Calculated properties

monoclinic KNi4O8 (P2/m, no. 10) | r²SCAN+U | formation energy -1.0 eV/atom
cubic perovskite BaBiO3 | DFT (r2SCAN) | formation energy -2.0 eV/atom
defect chalcopyrite HgGa2S4 (I-4, no. 82) | DFT (r2SCAN) | formation energy -0.7 eV/atom
monoclinic Tl3LuF6 (P21/c, no. 14), NM calculation | DFT (PBE) | formation energy -2.7 eV/atom